Calculated properties

La2Ag8Sn2O11 (P1); r2SCAN+rVV10; density 7.38 g/cm³; cohesive energy 4.52 eV/atom
TiTa₂O₇ (Pnna), NM calculation; r2SCAN+rVV10; density 7.66 g/cm³; cohesive energy 7.32 eV/atom
Tl₅PbSi₃ (R3m); r²SCAN; density 8.22 g/cm³; energy above competing phases 324 meV/atom; cohesive energy 2.71 eV/atom; states at Fermi level 0.31 per eV per atom
V3Ni2Si (Fd-3m), no spin; r²SCAN; density 6.74 g/cm³; cohesive energy 4.97 eV/atom; states at Fermi level 1.138 per eV per atom
RbNaRuO₄ (Pnna); r²SCAN; density 4.29 g/cm³; energy above competing phases 12 meV/atom; cohesive energy 4.23 eV/atom
Ca₂Ga(CN₂)₂N (P2₁/m); r²SCAN; density 2.92 g/cm³; energy above competing phases 70 meV/atom; cohesive energy 5.50 eV/atom
Nb₂V₁₀Au₃Hg (Pmmm); r²SCAN; density 9.93 g/cm³; energy above competing phases 57 meV/atom; cohesive energy 4.44 eV/atom; states at Fermi level 0.90 per eV per atom
CuFe2GeC2O4F12 (C2/c); r2SCAN+rVV10; density 3.32 g/cm³; energy above competing phases 39 meV/atom; cohesive energy 4.69 eV/atom
ZnAl2Si2 (Pmma); r²SCAN; density 3.35 g/cm³
SrInO₂(NO₂) (P2₁/c); r²SCAN; density 4.79 g/cm³; energy above competing phases 112 meV/atom; cohesive energy 4.54 eV/atom
CsFe3V2O10 (R3); r2SCAN+U; density 3.74 g/cm³; energy above competing phases 75 meV/atom
Zn₃GeO₅ (P6₃/mmc); r²SCAN; density 6.34 g/cm³; energy above competing phases 215 meV/atom; cohesive energy 4.01 eV/atom
Mo₄Fe₄GeSi₃ (Pmn2₁); GGA-PBEsol; density 8.43 g/cm³; energy above competing phases 36 meV/atom; states at Fermi level 0.63 per eV per atom
SmMnAlGe (Cmcm); r²SCAN; density 6.29 g/cm³; energy above competing phases 51 meV/atom; states at Fermi level 0.35 per eV per atom
VO₂ (P4/nmm); r2SCAN+U; density 4.32 g/cm³; energy above competing phases 125 meV/atom [measured: VO2 (P21/c): density = 4.65 g/cm³]
W₄S₉ (R3m); r2SCAN+D4; density 6.20 g/cm³; energy above competing phases 118 meV/atom
Mg₂Ti₃ (Cmcm); r²SCAN; density 3.31 g/cm³; energy above competing phases 32 meV/atom; cohesive energy 3.46 eV/atom; states at Fermi level 0.71 per eV per atom
Y₂Co₂Se₅ (P-4m2); r2SCAN+rVV10; density 5.46 g/cm³; energy above competing phases 45 meV/atom; cohesive energy 4.88 eV/atom
Na₄AlNH₄ (Cmc2₁); r2SCAN+rVV10; density 1.77 g/cm³; energy above competing phases 37 meV/atom; cohesive energy 2.78 eV/atom
AgGa (Pnma), NM calculation; r²SCAN; density 8.45 g/cm³; cohesive energy 2.84 eV/atom; states at Fermi level 0.228 per eV per atom
NiPd₂F₆ (P2₁/c); r2SCAN+U; density 5.51 g/cm³; energy above competing phases 13 meV/atom
NiRh₂Sb₃ (C2/m); r2SCAN+rVV10; density 9.49 g/cm³; energy above competing phases 14 meV/atom; cohesive energy 4.59 eV/atom; states at Fermi level 0.50 per eV per atom
Pt₂WO₅ (P1); r²SCAN; density 9.76 g/cm³; energy above competing phases 89 meV/atom; cohesive energy 5.51 eV/atom; states at Fermi level 0.23 per eV per atom
BeNiCr₂O₅ (Pbam); r²SCAN; density 4.95 g/cm³; energy above competing phases 37 meV/atom; cohesive energy 5.54 eV/atom